Simulation summary

1. LaZrSi3 (P63/mmc): PBEsol lowest ω$_{opt}$(Γ) (< 0 if imaginary) 80.71 1/cm, phonon-limited basal-plane resistivity at 300 K 24.34 μΩ-cm, phonon-induced electrical resistivity in the c direction at 300 K 28.39 μΩ-cm, electron-phonon coupling strength λ 0.219, electron mean free path λ (300 K) 12.34 nm